First-principles data

bare Mo(110), bis(acetylacetonato)dioxomolybdenum adsorbed on a full inhibitor layer of bis(dimethylamino)dimethylsilane (bound by SiMe2(NMe2)2 → SiC6H17N2* + ½ H2; 2.0 per nm²), less one molecule per cell,, 1.54 nm² cell, gas at 10 Pa | transition-state theory on r2SCAN+rVV10 (remark: not checked against measurements; with estimated vibrations) | log10 of the equilibrium site occupancy (fraction of sites) by the intact molecule at 250 °C, neglecting reactions 0.0
clean W(110), methoxo(methyl)bis(methylcyclopentadienyl)hafnium adsorbed on a full inhibitor layer of 3-hexyne (bound by hexyne → C6H9* + ½ H2; 3.4 per nm²), less one molecule per cell,, 1.48 nm² cell, gas at 10 Pa | transition-state theory on rev-vdW-DF2//r2SCAN+rVV10 (remark: not checked against measurements; with estimated vibrations) | log10 of the equilibrium site occupancy (fraction of sites) by the intact molecule at 250 °C, neglecting reactions -7.8
methylated amorphous SiO2 (a model of SiOCH), with 2.8 Si-CH3 and 1.4 OH per nm², trimethoxy(phenyl)silane adsorbed, 1.45 nm² cell, gas at 10 Pa | transition-state theory on optB88-vdW//r2SCAN+rVV10 (remark: not checked against measurements; one patch of a glass that a learned potential made; the slab may have a lower form) | log10 of the equilibrium site occupancy (fraction of sites) by the intact molecule at 250 °C, neglecting reactions -2.8
monoclinic ZrO$_2$($\bar{1}$11), hydroxylated (4.5 bridging OH per nm²), H2 adsorbed on a full inhibitor layer of aniline (bound by aniline + OH* → C6H6N* + H2O; 2.3 per nm²), 1.33 nm² cell, gas at 10 Pa | transition-state theory on r2SCAN+rVV10 (remark: this method missed its lab check on layers' densities and losses) | log10 of the equilibrium site occupancy (fraction of sites) by the intact molecule at 250 °C, neglecting reactions -7.9
amorphous Al2O3 with 7.2 OH per nm², MoO2Cl2 adsorbed on a full inhibitor layer of 1,2-ethanedithiol (bound by ethanedithiol + OH* → C2H5S2* + H2O; 2.7 per nm²), 1.11 nm² cell, gas at 10 Pa | transition-state theory on ωB97M-V//r2SCAN+rVV10 (remark: not checked against measurements; one patch of a glass that a learned potential made; the slab has a lower form; with estimated vibrations) | log10 of the equilibrium site occupancy (fraction of sites) by the intact molecule at 400 °C, neglecting reactions -6.8
clean Ru(0001), (cyclopentadienyl)tris(dimethylamido)hafnium adsorbed on a full inhibitor layer of trimethoxy(propyl)silane (bound by Si(nPr)(OMe)3 → SiC6H15O3* + ½ H2; 1.9 per nm²), less one molecule per cell,, 1.57 nm² cell, gas at 10 Pa | transition-state theory on r2SCAN+rVV10 (remark: not checked against measurements; with estimated vibrations) | log10 of the equilibrium site occupancy (fraction of sites) by the intact molecule at 250 °C, neglecting reactions -0.1
OH-terminated amorphous InGaZnO$_4$ (6.9 OH nm⁻²), (dimethylamino)trimethylsilane adsorbed, 1.16 nm² cell, gas at 10 Pa | transition-state theory on optB88-vdW//r2SCAN+rVV10 (remark: not checked against measurements; one patch of a glass that a learned potential made; the slab has a lower form) | log10 of the equilibrium site occupancy (fraction of sites) by the intact molecule at 250 °C, neglecting reactions -4.7
Si(100)-(2×1):Cl with one Cl per dimer atom, PCl3 adsorbed, 1.18 nm² cell, gas at 10 Pa | transition-state theory on ωB97M-V//r2SCAN+rVV10 (remark: not checked against measurements) | log10 of the equilibrium site occupancy (fraction of sites) by the intact molecule at 250 °C, neglecting reactions -9.4
NH-terminated TiN(111) (a full NH monolayer on the sites of the next N layer), Mo(CO)6 adsorbed, 0.93 nm² cell, gas at 10 Pa | transition-state theory on rev-vdW-DF2//r2SCAN+rVV10 (remark: not checked against measurements) | log10 of the equilibrium site occupancy (fraction of sites) by the intact molecule at 250 °C, neglecting reactions -9.6
amorphous Si$_3$N$_4$ surface with 4.3 NH$_2$ nm⁻² and 4.3 NH nm⁻², (cyclopentadienyl)tris(dimethylamido)hafnium adsorbed on a full inhibitor layer of hexafluoroacetylacetone (enol) (bound by Hhfac + NH2* → C5HO2F6* + NH3; 1.7 per nm²), 1.16 nm² cell, gas at 10 Pa | transition-state theory on optB88-vdW//r2SCAN+rVV10 (remark: not checked against measurements; one patch of a glass that a learned potential made; the slab has a lower form; with estimated vibrations) | log10 of the equilibrium site occupancy (fraction of sites) by the intact molecule at 250 °C, neglecting reactions -7.2
OH-terminated amorphous HfO$_2$ (6.7 OH nm⁻²), HfCl4 adsorbed on a full inhibitor layer of butylamine (bound by BuNH2 + OH* → C4H10N* + H2O; 4.2 per nm²), less one molecule per cell,, 1.19 nm² cell, gas at 10 Pa | transition-state theory on rev-vdW-DF2//r2SCAN+rVV10 (remark: not checked against measurements; one patch of a glass that a learned potential made; with estimated vibrations) | log10 of the equilibrium site occupancy (fraction of sites) by the intact molecule at 250 °C, neglecting reactions 0.0
clean Cu(111), bis(cyclopentadienyl)ruthenium adsorbed on a full inhibitor layer of pyridine (bound by pyridine → C5H4N* + ½ H2; 4.7 per nm²), 1.48 nm² cell, gas at 10 Pa | transition-state theory on r2SCAN+rVV10 (remark: not checked against measurements; with estimated vibrations) | log10 of the equilibrium site occupancy (fraction of sites) by the intact molecule at 250 °C, neglecting reactions -7.4
clean Pt(111), HfCl4 adsorbed on a full inhibitor layer of 3-hexyne (bound by hexyne → C6H9* + ½ H2; 3.0 per nm²), 1.67 nm² cell, gas at 10 Pa | transition-state theory on rev-vdW-DF2//r2SCAN+rVV10 (remark: not checked against measurements; with estimated vibrations) | log10 of the equilibrium site occupancy (fraction of sites) by the intact molecule at 250 °C, neglecting reactions -9.2
Cu$_2$O(100) model of the Cu native oxide, with 5.6 bridging OH sites per nm², tricarbonyl(trimethylenemethane)ruthenium adsorbed on a full inhibitor layer of bis(dimethylamino)dimethylsilane (bound by SiMe2(NMe2)2 + H* → SiC4H12N* + C2H7N; 1.4 per nm²), less one molecule per cell,, 1.43 nm² cell, gas at 10 Pa | transition-state theory on optB88-vdW//r2SCAN+rVV10 (remark: not checked against measurements; with estimated vibrations) | log10 of the equilibrium site occupancy (fraction of sites) by the intact molecule at 250 °C, neglecting reactions -6.6
amorphous TiO2 with 4.1 OH per nm², tricarbonyl(trimethylenemethane)ruthenium adsorbed on a full inhibitor layer of butanethiol (bound by BuSH + OH* → C4H9S* + H2O; 2.7 per nm²), 1.46 nm² cell, gas at 10 Pa | transition-state theory on r2SCAN+rVV10 (remark: not checked against measurements; one patch of a glass that a learned potential made; with estimated vibrations) | log10 of the equilibrium site occupancy (fraction of sites) by the intact molecule at 250 °C, neglecting reactions -7.2
clean C54-TiSi$_2$(001) surface, trimethoxy(propyl)silane adsorbed, 1.57 nm² cell, gas at 10 Pa | transition-state theory on rev-vdW-DF2//r2SCAN+rVV10 (remark: not checked against measurements; a lower, reacted state exists; includes a rearrangement of the surface; the slab has a lower form) | log10 of the equilibrium site occupancy (fraction of sites) by the intact molecule at 250 °C, neglecting reactions 0.0
4H-SiC(0001) with 1 ML of OH (one atop each surface Si), aniline adsorbed, 0.98 nm² cell, gas at 10 Pa | transition-state theory on HSE06-D3(BJ)//r2SCAN+rVV10 (remark: not checked against measurements; on the hexagonally stacked one of this polytype's two terraces) | log10 of the equilibrium site occupancy (fraction of sites) by the intact molecule at 250 °C, neglecting reactions -7.5